Calculated properties

TASK run on Al2O3/GaN(0001) interface with a nearby nitrogen vacancy, 0.9-Å depth in GaN relative to interface 2, (000-1) (N-polar) GaN face adjoining Al2O3, bonded to 1 Al plus 3 Ga atoms (remark: one site in one model; a metastable level in HSE06; the same calculation in HSE06 missed its lab check) finished: Fermi level position above the GaN VBM where the stable charge state changes between +2 and +1 = 0.19 eV
r²SCAN run on SiO2/GaN(1-100) interface with a nearby oxygen vacancy, distance to interface 2 = 1.4 Å, in a-SiO2, Si coordination number 2 (remark: one site in one model; a metastable level in HSE06; the same calculation in HSE06 missed its lab check) finished: Fermi level position above the GaN VBM where the stable charge state changes between +2 and +1 = 1.20 eV, Fermi level position above the GaN VBM where the stable charge state changes between +1 and 0 = 0.68 eV